Formula	Symmetry	expt.	Functional	Result
ZrNi₁₅Sb₄	P2/c	-	r2SCAN meta-GGA	ρ 9.61 g cm⁻³; formation energy ΔE_cp relative to the most competing phases 60 meV/atom; cohesion energy 4.40 eV/atom; N(E_F) 0.65 per eV per atom
CaMgPt2P2	Pmc21	-	r2SCAN meta-GGA	ρ 7.82 g cm⁻³; formation energy ΔE_cp relative to the most competing phases 2 meV/atom; cohesion energy 4.73 eV/atom; N(E_F) 0.16 per eV per atom
Ag₂Te₂S	C2/m	-	r2SCAN+rVV10	ρ 6.25 g cm⁻³; formation energy ΔE_cp relative to the most competing phases 72 meV/atom; cohesion energy 2.88 eV/atom; N(E_F) 0.38 per eV per atom
Mg₈ZnBe₇Te₁₆	I4̄	-	HSEsol	ρ 4.49 g cm⁻³; formation energy ΔE_cp relative to the most competing phases 36 meV/atom
Ca₃AlN₃	P2₁/c	density 2.993 g/cm³ (monoclinic, single crystal, calculated from X-ray cell)	r2SCAN meta-GGA	ρ 3.09 g cm⁻³; formation energy ΔE_cp relative to the most competing phases -8 meV/atom; cohesion energy 4.67 eV/atom
La₂Zn₅Sn	Cmcm	-	r2SCAN meta-GGA	ρ 6.96 g cm⁻³; formation energy ΔE_cp relative to the most competing phases 1 meV/atom; cohesion energy 2.83 eV/atom; N(E_F) 0.47 per eV per atom
BaSn₂S₅	Pccn	BaSn2S5 (orthorhombic): density 4.407 g/cm³ (single crystal, X-ray diffraction)	r2SCAN meta-GGA	ρ 4.27 g cm⁻³; formation energy ΔE_cp relative to the most competing phases -1 meV/atom; cohesion energy 3.93 eV/atom
CaBi₂Se₄	R3̄m	-	vdW-DF3-opt2	ρ 6.54 g cm⁻³; formation energy ΔE_cp relative to the most competing phases 19 meV/atom
LiGdTe2	P3m1	-	r2SCAN meta-GGA	ρ 5.40 g cm⁻³; formation energy ΔE_cp relative to the most competing phases 15 meV/atom; cohesion energy 4.03 eV/atom
Sc₅Mo₂	C2/m	-	r2SCAN meta-GGA	ρ 4.75 g cm⁻³; formation energy ΔE_cp relative to the most competing phases 195 meV/atom; cohesion energy 4.29 eV/atom; N(E_F) 0.80 per eV per atom
Y₆Ir₂O	P2₁/c	-	r2SCAN meta-GGA	ρ 7.31 g cm⁻³; formation energy ΔE_cp relative to the most competing phases 28 meV/atom; cohesion energy 5.87 eV/atom; N(E_F) 0.76 per eV per atom
Zr₄₈CoSi₁₅	P1	-	r2SCAN meta-GGA	ρ 6.11 g cm⁻³; formation energy ΔE_cp relative to the most competing phases 34 meV/atom; cohesion energy 5.99 eV/atom; N(E_F) 0.97 per eV per atom
Y₂AlTe	Cmcm	-	r2SCAN meta-GGA	ρ 5.05 g cm⁻³; formation energy ΔE_cp relative to the most competing phases -19 meV/atom; cohesion energy 4.59 eV/atom; N(E_F) 0.61 per eV per atom
lithium metagermanate (Li₂GeO₃)	Cmc2₁	density 3.5 g/cm³ (single crystal, 293 K, ultrasonic velocity)	r2SCAN meta-GGA	ρ 3.53 g cm⁻³; formation energy ΔE_cp relative to the most competing phases 5 meV/atom; cohesion energy 4.72 eV/atom
ThOs₂Ge₂	I4/mmm	-	GGA-PBEsol	ρ 13.97 g cm⁻³; formation energy ΔE_cp relative to the most competing phases 39 meV/atom; N(E_F) 0.60 per eV per atom
LaNbN₂	Pnma	-	r2SCAN meta-GGA	ρ 7.64 g cm⁻³; formation energy ΔE_cp relative to the most competing phases 9 meV/atom; cohesion energy 6.43 eV/atom; N(E_F) 0.30 per eV per atom